* Mg2SeS (space group P4/mmm): DFT-PBEsol static dielectric constant κ 18.0
* NaLi2MoO3F3 (space group No. 146): DFT-PBEsol static dielectric constant κ 8.3
* Cs2PtSSe (space group No. 44): DFT-PBEsol static dielectric constant κ 10.1
* Al4PAsSb2 (space group No. 8): DFT-PBEsol (remark: doubtful) static dielectric constant κ 12.6
* CuAsO2 (space group No. 5): DFT-PBEsol static dielectric constant κ 8.9
* ZrSnGeSiO8 (space group No. 6): DFT-PBEsol static dielectric constant κ 20.2
* SrInGaO4 (space group No. 74): r2SCAN+D3(BJ)-ATM static dielectric constant κ 11.1
* VCoGe (space group No. 216): DFT-PBEsol (remark: doubtful) static dielectric constant κ 43.4
* Ba6Au3Sb2As (space group No. 71): DFT-PBEsol (remark: doubtful) static dielectric constant κ 33.5
* LaYbSe2S (space group No. 36): SOGGA (remark: doubtful) static dielectric constant κ 19.9
* Y2GeMoO8 (space group No. 82): DFT-PBEsol static dielectric constant κ 17.3
* NaF3 (space group No. 166): DFT-PBEsol static dielectric constant κ 8.5
* ScInAl2N4 (space group No. 166): r2SCAN+D3(BJ) static dielectric constant κ 27.4
* BaLaNO (space group Pmc21): r2SCAN+D4 (remark: doubtful: it relaxed to a cell whose proportions differ from the given one's by over 8%) static dielectric constant κ 15.1
* CsLiTeCl6 (space group P312): DFT-PBEsol static dielectric constant κ 8.4
* NaPSe3 (space group No. 2): DFT-PBEsol static dielectric constant κ 11.9
* Ta4Pt4Al3In (space group No. 215): DFT-PBEsol (remark: doubtful) static dielectric constant κ 28.6
* KLi2Sb (space group No. 59): DFT-PBEsol (remark: doubtful) static dielectric constant κ 11.5
* calcite LuBO3 (space group R-3c): DFT-PBEsol static dielectric constant κ 12.8
* Al2InSi3C3N3 (space group No. 157): DFT-PBEsol static dielectric constant κ 10.5
* AlGa5Si6P6 (space group Cm): DFT-PBEsol static dielectric constant κ 12.8
* SrZnOTe (space group No. 186): DFT-PBEsol static dielectric constant κ 11.7
* LaSnSbO6 (space group No. 149): DFT-PBEsol static dielectric constant κ 14.2
* CsNa2TaSe2S2 (space group No. 42): DFT-PBEsol static dielectric constant κ 8.3
* tetragonal perovskite SnTiO3: DFT-PBEsol static dielectric constant κ 64.5
* Zn3AsPO8 (space group No. 1): PBEsol+U static dielectric constant κ 9.5
* Sc2GaF9 (space group No. 164): DFT-PBEsol static dielectric constant κ 7.3
* Lu2Cu2SrPbSe6 (space group No. 38): DFT-PBEsol (remark: doubtful) static dielectric constant κ 31.4
* Sc4GaN5 (space group No. 71): DFT-PBEsol (remark: doubtful) static dielectric constant κ 72.3
* AlBN2 (space group P3m1): DFT-PBEsol static dielectric constant κ 10.3
* B2AsP (space group No. 115): DFT-PBEsol (remark: doubtful) static dielectric constant κ 9.8
* KClF6 (space group R-3): DFT-PBEsol static dielectric constant κ 10.8